Simulation summary

With r²SCAN+rVV10, we obtain for barium titanium oxide in Pm-3m (cell parameters taken from SrTiO3) a G_Hill of 147.5 GPa, a modulus of elasticity (Hill average) of 368.8 GPa, an elastic stiffness c11 of 434.2 GPa, an elastic stiffness c12 of 152.2 GPa and an elastic stiffness c44 of 152.0 GPa. Measurements on unstrained BaTiO3 (P4mm) find a shear modulus of 37 GPa (298 K). Measurements on unstrained BaTiO3 (cubic, Pm-3m) find a Young's modulus of 120 GPa (ceramic, above Tc), a C11 of 214 GPa, a C12 of 140 GPa and a C44 of 108 GPa (single crystal, paraelectric phase).
Calculations on ordered Sr0.5Ca0.5F2 in P4/mmm with PBE (remark: without LO-TO splitting) yield an ω_max(Γ) of 362 cm-1.
With r2SCAN, we obtain for AgCu3InBi in P-6m2 an average volume per atom of 18.1 Å³/atom.
Calculations on TaSi5C6 in P3m1 (under biaxial strain of +3% in the (0001) plane) with PBE yield a strain perpendicular to the (0001) plane of -0.923 %.
With r²SCAN+rVV10, we obtain for PdSeTe in P3m1 a density of states within about 0.2 eV of the Fermi energy of 0.413 states/eV per atom and a mean Fermi speed of 6.166 10⁵ m/s.
With PBE, we obtain for LiAgPbN2 in P-4m2 an average volume per atom of 15.6 Å³/atom.
Calculations on Ti3NbCo8 in R3m with PET-OMat-S (machine-learned potential) yield an E_f of -0.27 eV atom⁻¹.
With r2SCAN, we obtain for K2LiV3F12 in R-3m a magnetization M of 0.33 μ_B/atom.
With LDA, we obtain for TiNb4VN6 in Pmm2 (under 4 GPa pressure) a density of states within about 0.4 eV of the Fermi energy of 0.526 states/eV per atom.
Calculations on Hf2TiC3 in P-3m1 with MS2 yield an average volume per atom of 11.6 Å³/atom.
Calculations on YIr5 in P6/mmm with r²SCAN+SOC yield an average volume per atom of 17.2 Å³/atom.
With PBE, we obtain for Ba2ZrTiO6 in P4/mmm (under biaxial strain of +1% in the (001) plane) a calculated smallest valence-to-conduction band gap at the same k-point of 2.268 eV.
Calculations on chromium antimony trisulfide in P3m1 with PBE yield a magnetization M of 0.60 μ_B/atom.
Calculations on In4PbSiP4 in Amm2 with PET-OMAD-S (machine-learned potential) yield an average volume per atom of 23.2 Å³/atom.
With PBEsol, we obtain for Pt3Zn3Sn2 in P-6m2 (under biaxial strain of -1.5% in the (0001) plane) an average volume per atom of 16.3 Å³/atom.
Calculations on Li2TaNbO6 in R3 with PET-OMat-S+D3(BJ) (machine-learned potential) yield an average volume per atom of 10.6 Å³/atom.